DFT results

Q: What does ωB97X-D3(BJ) give for gaseous S(NMe2)2 (name: bis(dimethylamido)sulfur)?
A: The Hirshfeld atomic charge of S is 0.07 e and the q_Hirshfeld per NMe2 ligand is -0.03 e.